Calculated properties

formula & case & functional & remark & energy relative to AbBcA BcCaB stacking [meV per unit cell] & interlayer spacing between the facing atomic planes [Å] \\
\hline
bilayer of α-In2Se3-type Al2Te3 (fourfold side down) midway between AbBcA BcCaB and AbBcA CaAbC stacking & site letters run upward through the stack, cations lowercase and anions uppercase & rev-vdW-DF2 & not checked against measurements; rough, as the gap is nearly or fully closed; sensitive to the choice of valence shells & 25.54 & 3.572 \\